Calculated properties

GaPtRh₂Sc₄ (R3̄m), neutral vacancy on the Sc sublattice (V_Sc) (14-fold site), 32-atom cell, from the pure elements by r²SCAN+SOC → formation energy 1.90 eV
ScNi3B2 (Imma), neutral Ni vacancy (4-fold site), 36-atom cell, from the pure elements by PBEsol → formation energy 2.58 eV